According to r2SCAN, a peroxo species hosting self-trapped holes (charge state +2) in amorphous In-Ga-Zn-O (cation composition 1:1:2) (within a few angstroms of a valence-band-edge oxygen atom, originally with zinc neighbors at 1.93, 1.97, 1.98 and 2.04 Å) (remark: a learned potential made the glass; not checked against measurements, and a related check on crystals missed; a single hole may be bound too weakly; one site in one model; the holes would rather be in the valence band) has an effective two-electron correlation energy (U_eff) of -0.19 eV.
At the r2SCAN+rVV10 level, AlMeCl2 adsorbed on bare anatase TiO2(101) (intact molecule, surface coverage 0.86 nm^-2) (remark: not checked against measurements; counts from the monomer, though the vapour can be largely dimers) shows an adsorption energy, defined as E(adsorbate/surface) − E(surface) − E(free adsorbate) of -2.59 eV.
According to ωB97M-V/SMD//B3LYP-D4, the second intermediate in the aqueous cleavage of the Si-Si bond of SiH2(OH)-SiH3 (a cluster model of silicon) by OH⁻ (3 further explicit waters, etchant at 1 mol/L, associative path; at this point: with the bond broken and a new group on the center) has a central Si atomic charge (IAO) of 1.36 e and an IAO atomic charge on the departing Si atom of -0.26 e.
According to ωB97M-V//ωB97X-D3(BJ), the gas-phase dissociation SnCl2(NMe2)⁻ → SnCl2⁻ + NMe2 (remark: not checked against measurements) has a dissociation energy at 0 K of 2.56 eV.